Computed values

Compound	Space group	Case	Method	Remark	Result
zinc blende Ge₀.₅Si₀.₅	-	Rh dopant on a Ge site	r2SCAN	-	QTAIM charge of the Rh atom with the defect in the +1 charge state -1.24 e; QTAIM charge of the Rh atom with the defect in the 0 charge state -1.35 e; QTAIM charge of the Rh atom with the defect in the -1 charge state -1.47 e
α-Si₃N₄	P31c	Rh dopant on a Si site, 6c Wyckoff site, 4 N neighbors, mean distance 1.74 Å	r2SCAN	this charge state isn't settled	QTAIM charge of the Rh atom with the defect in the +1 charge state 1.34 e; QTAIM charge of the Rh atom with the defect in the 0 charge state 1.21 e; QTAIM charge of the Rh atom with the defect in the -1 charge state 1.03 e; QTAIM charge of the Rh atom with the defect in the -2 charge state 0.72 e; QTAIM charge of the Rh atom with the defect in the -4 charge state -0.10 e; QTAIM charge of the Rh atom with the defect in the -5 charge state -0.67 e
Rh(111) + adatom	-	added Rh atom (originally bonded to 3 Rh) carrying 2 Cl, A = 1.55 nm² per surface cell	r2SCAN+rVV10	its electronic state is in doubt; r2SCAN+rVV10's magnetism here may be an artefact	net Bader charge on the Rh atom 0.29 e; overall QTAIM (Bader) charge of the ligands -0.89 e; outward shift of the Rh atom 0.15 Å; shortest Rh-surface bond distance, d_min 2.47 Å; remaining surface coordination of the Rh atom, ligands excluded 3
CuAu-ordered Ga₀.₅Al₀.₅As	-	Rh dopant on a Ga site, chemically ordered alloy	r2SCAN	this charge state isn't settled	QTAIM charge of the Rh atom with the defect in the 0 charge state -0.02 e; QTAIM charge of the Rh atom with the defect in the -1 charge state 0.00 e
4H-SiC	-	Rh dopant on a C site, substitutional site 2a, coordination number 4 with Si ligands, mean bond length at the site 1.89 Å	r2SCAN	this charge state isn't settled	QTAIM charge of the Rh atom with the defect in the +1 charge state -1.89 e; QTAIM charge of the Rh atom with the defect in the -1 charge state -1.85 e
rhombohedral GeTe	-	Rh dopant on a Ge site	r2SCAN+rVV10	this charge state isn't settled	QTAIM charge of the Rh atom with the defect in the 0 charge state -0.01 e; QTAIM charge of the Rh atom with the defect in the -3 charge state -0.47 e